Within r2SCAN with HSE06 band edges, an oxygen monovacancy (V_O) in Ba5O6Sr (C2/m, #12) (crystallographic position 8j, x/a = 0.24, y/b = 0.34, z/c = 0.74) (remark: further charges may be stable) is found to have a ZPL (h⁺ capture at q = +1) of 2.49 eV, a dFC (hole capture, initial charge state +1) of 0.70 eV, an avg. phonon energy (h⁺ capture at q = +1) of 39 meV, a lower limit of the Huang-Rhys parameter for hole capture at q = +1 of 18.0, a classical hole capture barrier from the configuration coordinate diagram (initial charge +1) of 1.14 eV and a luminescence peak if a centre of charge +1 captures a hole radiatively of 1.79 eV.

An interstitial hydrogen atom (H_i) in BaCuScSeTe2 (Cmcm, #63) was studied in r2SCAN+rVV10 with HSE06 band edges (remark: further charges may be stable), where its ZPL (h⁺ capture at q = -1) equals 0.58 eV, its dFC (hole capture, initial charge state -1) equals 0.34 eV, its avg. phonon energy (h⁺ capture at q = -1) equals 54 meV, its lower limit of the Huang-Rhys parameter for hole capture at q = -1 equals 6.2 and its classical hole capture barrier from the configuration coordinate diagram (initial charge -1) equals 0.05 eV.

Within r2SCAN with HSE06 band edges, an interstitial hydrogen atom (H_i) in CuO6Y3 (P-1, #2) is found to have a ZPL (h⁺ capture at q = 0) of 1.45 eV, a dFC (hole capture, initial charge state 0) of 0.75 eV, an avg. phonon energy (h⁺ capture at q = 0) of 54 meV, a lower limit of the Huang-Rhys parameter for hole capture at q = 0 of 13.9, a classical hole capture barrier from the configuration coordinate diagram (initial charge 0) of 0.17 eV and a luminescence peak if a centre of charge 0 captures a hole radiatively of 0.70 eV.

A nickel atom occupying a carbon lattice site (Ni_C) in 4H-CSi (site at 0 0 0.19, multiplicity 2, Wyckoff letter a) was studied in HSE06, where its ZPL (h⁺ capture at q = +1) equals 1.65 eV, its dFC (hole capture, initial charge state +1) equals 0.72 eV, its avg. phonon energy (h⁺ capture at q = +1) equals 53 meV, its classical hole capture barrier from the configuration coordinate diagram (initial charge +1) equals 0.30 eV, its luminescence peak if a centre of charge +1 captures a hole radiatively equals 0.93 eV and its 300 K emission peak width (FWHM) for capture of a VBM hole by the +1 charge state equals 0.52 eV.

A nickel atom occupying a tin lattice site (Ni_Sn) in O3SnSr (Cmcm, #63) was studied in r2SCAN with HSE06 band edges (remark: further charges may be stable), where its ZPL (h⁺ capture at q = -1) equals 2.17 eV, its dFC (hole capture, initial charge state -1) equals 0.89 eV, its avg. phonon energy (h⁺ capture at q = -1) equals 44 meV, its lower limit of the Huang-Rhys parameter for hole capture at q = -1 equals 20.3, its classical hole capture barrier from the configuration coordinate diagram (initial charge -1) equals 0.46 eV and its luminescence peak if a centre of charge -1 captures a hole radiatively equals 1.28 eV.

An oxygen monovacancy (V_O) in langasite-type Ga5La3O14Sn (6g site at (0.08, 0.23, 0.76)) was studied in r2SCAN with HSE06 band edges (remark: further charges may be stable; By its imaginary polar vibration the perfect crystal would distort at 0 K, and these numbers are for the undistorted form), where its ZPL (h⁺ capture at q = 0) equals 2.65 eV, its dFC (hole capture, initial charge state 0) equals 1.29 eV, its avg. phonon energy (h⁺ capture at q = 0) equals 42 meV, its lower limit of the Huang-Rhys parameter for hole capture at q = 0 equals 30.5, its classical hole capture barrier from the configuration coordinate diagram (initial charge 0) equals 0.35 eV and its luminescence peak if a centre of charge 0 captures a hole radiatively equals 1.35 eV.

Interstitial H in α-B (R-3m) was studied in r2SCAN with HSE06 band edges, where its ZPL (h⁺ capture at q = -1) equals 1.09 eV, its dFC (hole capture, initial charge state -1) equals 0.43 eV, its avg. phonon energy (h⁺ capture at q = -1) equals 118 meV, its lower limit of the Huang-Rhys parameter for hole capture at q = -1 equals 3.6, its classical hole capture barrier from the configuration coordinate diagram (initial charge -1) equals 0.25 eV and its luminescence peak if a centre of charge -1 captures a hole radiatively equals 0.66 eV.

Within r2SCAN with HSE06 band edges, a europium atom occupying a barium lattice site (Eu_Ba) in BaNbO6Sb (P-31c, #163) is found to have a ZPL (h⁺ capture at q = 0) of 2.53 eV, a dFC (hole capture, initial charge state 0) of 0.46 eV, an avg. phonon energy (h⁺ capture at q = 0) of 52 meV, a lower limit of the Huang-Rhys parameter for hole capture at q = 0 of 8.7, a classical hole capture barrier from the configuration coordinate diagram (initial charge 0) of 2.35 eV and a luminescence peak if a centre of charge 0 captures a hole radiatively of 2.07 eV.

Within r2SCAN+rVV10 with HSE06 band edges, a tin atom occupying an indium lattice site (Sn_In) in AgInMg2Te4 (I-42m, #121) is found to have a ZPL (h⁺ capture at q = 0) of 1.20 eV, a dFC (hole capture, initial charge state 0) of 0.26 eV, an avg. phonon energy (h⁺ capture at q = 0) of 19 meV, a lower limit of the Huang-Rhys parameter for hole capture at q = 0 of 13.3, a classical hole capture barrier from the configuration coordinate diagram (initial charge 0) of 0.87 eV and a luminescence peak if a centre of charge 0 captures a hole radiatively of 0.94 eV.

Interstitial mercury (Hg_i) in ordered Hg0.25Cd0.75Cl2 (R-3m, #166) was studied in r2SCAN+rVV10 with HSE06 band edges (remark: further charges may be stable), where its ZPL (h⁺ capture at q = +1) equals 2.24 eV, its dFC (hole capture, initial charge state +1) equals 0.60 eV, its avg. phonon energy (h⁺ capture at q = +1) equals 26 meV, its lower limit of the Huang-Rhys parameter for hole capture at q = +1 equals 23.0, its classical hole capture barrier from the configuration coordinate diagram (initial charge +1) equals 1.10 eV and its luminescence peak if a centre of charge +1 captures a hole radiatively equals 1.63 eV.

A lithium atom occupying a magnesium lattice site (Li_Mg) in GaMg2N4Sb (Pmn21, #31) was studied in r2SCAN with HSE06 band edges (remark: further charges may be stable), where its zero-phonon transition energy for electron capture by the q = 0 defect equals 1.65 eV, its relaxation energy E_rel (electron capture, initial charge 0) equals 0.51 eV, its average phonon energy for electron capture in charge state 0 equals 57 meV, its lower limit of the Huang-Rhys parameter for electron capture at q = 0 equals 8.9, its classical barrier for nonradiative electron capture in the 0 charge state equals 0.64 eV and its Eem (radiative e⁻ capture, initial charge 0) equals 1.14 eV.

Interstitial nitrogen (N_i) in ordered Ga0.5Al0.5N (Pmc21, #26) was studied in r2SCAN with HSE06 band edges (remark: further charges may be stable), where its ZPL (h⁺ capture at q = 0) equals 2.31 eV, its dFC (hole capture, initial charge state 0) equals 1.45 eV, its avg. phonon energy (h⁺ capture at q = 0) equals 68 meV, its lower limit of the Huang-Rhys parameter for hole capture at q = 0 equals 21.2, its classical hole capture barrier from the configuration coordinate diagram (initial charge 0) equals 0.13 eV and its luminescence peak if a centre of charge 0 captures a hole radiatively equals 0.87 eV.